First-principles data

With r2SCAN, we obtain for ordered CdSiAs1.5P0.5 (space group C2) a volume of 23 Å³ per atom.
Calculations on SnGaAgS4 (space group I-4) with r²SCAN+rVV10 yield a volume of 24 Å³ per atom.